r2SCAN+rVV10 run on NH3 on hydroxylated monoclinic HfO2(001) with 7.6 bridging OH per nm², molecular adsorption, coverage 0.95 nm⁻² finished: closest bonding distance of adsorbate N to surface Hf = 2.37 Å, closest H···O hydrogen-bonding contact, adsorbate N-H as donor = 2.23 Å, largest-magnitude change in N-H bond length on adsorption (signed) = 0.008 Å